Calculated properties

Crystal  Case  Method  Remark  Gibbs adsorption energy within the harmonic approximation at 200 °C and 10 Pa [eV]  Gibbs adsorption energy within the harmonic approximation at 300 °C and 10 Pa [eV]  Gibbs adsorption energy within the harmonic approximation at 400 °C and 10 Pa [eV]
AlH2(N(CH3)2) adsorbed on Al/Cu-terminated θ-CuAl2(101)  -  optB88-vdW//rev-vdW-DF2  the same calculation in rev-vdW-DF2 missed its lab check on binding energies  -0.63  -0.36  -0.09
Al(C2H5)2(acac) adsorbed on Al/Cu-terminated η2-CuAl(001) (axes b < c < a)  acac: acetylacetonate  optB88-vdW//rev-vdW-DF2  the same calculation in rev-vdW-DF2 missed its lab check on binding energies  -0.90  -0.56  -0.22
C2H2 adsorbed on Al-terminated NiAl(100)  -  rev-vdW-DF2  this method missed its lab check on binding energies  -1.87  -1.61  -1.35
AlH2F adspecies on the Al termination of Ni2Al3(10-11)  -  RPBE//rev-vdW-DF2  the same calculation in rev-vdW-DF2 missed its lab check on binding energies  -0.58  -0.32  -0.07
AlH2(CH3) on Al-terminated D0₂₃-ZrAl3(110)  -  r²SCAN+rVV10//rev-vdW-DF2  the same calculation in rev-vdW-DF2 missed its lab check on binding energies  -1.13  -0.86  -0.60